With the study of a defect in HSE06 (with r2SCAN's lattice and size correction), we obtain for In replacing Ca (In_Ca) in CaMgSiO4 olivine a HSE06 donor ionization energy of 1.63 eV, an E_A − E_VBM of the defect (HSE06) of 4.91 eV and a deepest defect level from the nearest band edge (HSE06) of 1.63 eV. With r2SCAN+rVV10, we obtain for ZnNb12Se16 in P-1 a bulk modulus of 83 GPa. Calculations on Zr3Rh5 in Cmcm with r2SCAN yield a D_calc of 9.95 g cm⁻³, an energy above the convex hull of competing phases of -31 meV atom⁻¹, an energy of cohesion of 6.40 eV per atom and a density of states at the Fermi level of 0.36 per eV per atom. Calculations on NaCaBN2 in I-4m2 with HSE06 yield a calculated direct gap E_g^dir of 3.27 eV. Calculations on Fe3Sb2O4Br4 in Cmce with r2SCAN+rVV10 yield a max. atomic moment of 3.20 μB, a net magnetization of 0.00 T and a ferromagnetic stabilization energy relative to the lowest competing magnetic order of -8 meV per magnetic atom. With r2SCAN, we obtain for Fe5Ni7 in C2/m a Wulff shape elongation of 1.01, a particle flatness (Wulff model) of 1.01, a ⟨γ⟩_Wulff of 2.33 J m⁻², an energy of formation for a particle 5 nanometres in size of 0.139 eV per atom and an ECS sphericity of 0.94. With r2SCAN, we obtain for AuBe in P2_13 a D_calc of 13.29 g cm⁻³, an energy above the convex hull of competing phases of -10 meV atom⁻¹, an energy of cohesion of 3.74 eV per atom and a density of states at the Fermi level of 0.27 per eV per atom. Calculations on Cu7MgSb8F48 in Fm-3m with r2SCAN yield an elastic shear modulus of 20 GPa and a Young's modulus of 56 GPa.